harmonic transition-state theory on RPBE//rev-vdW-DF2 predicts that the reaction Mo(C6H6)2* + O* → Mo(C6H6)* + cyclo[CH(O)CHCHCHCHCH]* on Mo(110) (remark: an adsorbate's ring lies on the surface, and has nearly left its metal; the path may rise further; only an estimate, as no saddle converged) has a log10 of the reverse rate constant in s⁻¹ at 300 °C, per site at unit coverages of -1.4. rev-vdW-DF2 gives atomic B on the Ni-terminated δ-Ni2Si(100) surface (axis order b < a < c, 1.9 nm⁻² of B, ground-state site) a smallest of the three boron vibration frequencies in the rigid-lattice approximation of 224 1/cm, a vibrational wavenumber of B in the frozen host (intermediate mode of three) of 487 1/cm and a largest of the three boron vibration frequencies in the rigid-lattice approximation of 533 1/cm. DFT-r2SCAN predicts that AlAs in F-43m (in tension along [211], other stresses relaxed) has an energy relative to the unstrained structure at 1% tensile strain of 0.9 meV atom⁻¹, an energy relative to the unstrained structure at 2.5% tensile strain of 5.2 meV atom⁻¹, an energy relative to the unstrained structure at 5% tensile strain of 20.5 meV atom⁻¹, an energy relative to the unstrained structure at 7.5% tensile strain of 45.0 meV atom⁻¹, an energy relative to the unstrained structure at 10% tensile strain of 78.0 meV atom⁻¹ and an energy relative to the unstrained structure at 12.5% tensile strain of 118.1 meV atom⁻¹. r2SCAN on r2SCAN+rVV10 geometries gives a surface Ga atom (bonded to 3 N, and to Cl of the adsorbate; 0.2 Å below the adsorbate-free surface's top heavy atom; one of 2 alike) beside reacted SiCl4 (split into Cl3Si (on Ga and N) and Cl (on Ga)) on bare GaN(10-10) (coverage 1.01 per nm²) (remark: other products may be lower) an atoms-in-molecules (AIM) charge on Ga in the ground state of 1.57 e, a Bader charge of Ga with the core hole (hole charge included) of 1.88 e and a spread of initial-state Ga 2p3/2 binding-energy shifts over like sites (maximum minus minimum) of 0.30 eV. DFT-r2SCAN predicts that F incorporated on the O sublattice (F_O) in hexagonal La2O3 in P-3m1, no. 164 (O site with 6 La ligands, mean bond length 2.73 Å, net spin moment 1 μB when the charge is 0 and 0 μB when it is -1, metastable geometry at charge -1) (remark: one charge would lose its carrier to a band) has a ΔQ in the one-dimensional configuration coordinate diagram (0/-1) of 1.80 amu^½ Å and a peak atomic displacement for the 0/-1 charge-state pair of 0.07 Å. DFT-PBEsol predicts that diffusion of Al along the Σ11 (113)[1-10] symmetric tilt GB in fcc Rh (remark: the same calculation in r2SCAN missed its lab check) has an excess energy of Al on a substitutional site over the most favorable Al configuration there of 0.00 eV, a relative stability of the Al_Rh–V_Rh pair (energy above the most stable Al state there) of 1.65 eV and an energy difference between the Al interstitial or interstitialcy and the most stable state of Al there of 2.75 eV. DFT-r2SCAN gives an H atom (neighbours Ga at 1.53 Å (which has 3 O); nearest O at 2.35 and 2.37 Å) at an O vacancy holding two H (charge +2; as one H on metal and a hydroxyl; the missing O was bonded to 2 In and 1 Ga; nearest metals Ga at 1.9 Å, In at 2.3 Å, In at 2.4 Å, In at 3.4 Å and Ga at 3.5 Å) in amorphous InGaO_x (In/Ga = 1/2) (remark: such values missed their lab check, which had only other elements; a learned potential made the glass; includes a lasting rearrangement of the glass) a ²H NMR quadrupolar coupling parameter C_Q of 0.082 MHz and a quadrupolar asymmetry parameter ηQ of 0.08. LAK ΔSCF on r2SCAN geometries predicts that a hydroxyl's O at interstitial H (charge -1; with two electrons trapped on metals) in amorphous InGaZnO_x (In/Ga/Zn molar ratio 1/4/1) (remark: a learned potential made the glass; without the cell's charged background, about 0.2 eV higher per unit of positive charge; some sites may ionize in a larger cell; some sites aren't minima in HSE06; most sites include a lasting rearrangement of the glass; most sites are probably less stable than at charge +1) has an O 1s XPS binding-energy shift from the element's average in the defect-free film (mean over the 4 sites with a bonding environment of 1 In, 1 Ga and 1 Zn) of 1.06 eV. r2SCAN+rVV10 predicts that the reaction HF(g) → HF(surface, split or whole) on HF-dosed-and-adsorbed Ge(100)(2×1)-H (one H atop each dimer atom, 0.8 HF taken up per nm²) (1.28 nm² slab cell) (remark: this method missed its lab check on metals; a rebuilt layer, which a real surface needn't reach) has an integral reaction energy at this coverage, averaged from zero coverage of -0.39 eV. r2SCAN+rVV10 gives a single Ru adatom at a close-packed step of Pd(100) (remark: the adatom is metastable, as it's lower once it enters or rearranges the surface; the slab's magnetism may be an artefact) an energy change for attachment to the step from the lower terrace, relative to the terrace site of -0.431 eV. HSE06 on r2SCAN geometries gives a Zn atom (bonded to 4 O; 2.80 Å from the defect) at interstitial H (charge +1; as a hydroxyl; nearest metals Zn at 2.3 Å, Ga at 2.4 Å, Zn at 2.8 Å, Ga at 3.0 Å and Ga at 3.1 Å) in amorphous Ga-Zn oxide (Ga:Zn = 2:1) (remark: such values missed their lab check; a learned potential made the glass) a C_Q(⁶⁷Zn) of -9.3 MHz. r2SCAN+rVV10 gives the 8-formula-unit perovskite BaZrO3 cell containing 1 Sc and 1 Nb in place of Zr atoms (lowest-energy config. found, stress = 0, SG C2/m) (remark: not checked against measurements; its symmetry isn't settled) an avg. bond distance for Ba of 2.951 Å, a shortest Ba–ligand distance of 2.905 Å, a Ba-site ECoN of 12.0, a Δr_max(Ba) from the ideal site of 0.05 Å, an avg. bond distance for Zr of 2.093 Å and a shortest Zr–ligand distance of 2.074 Å.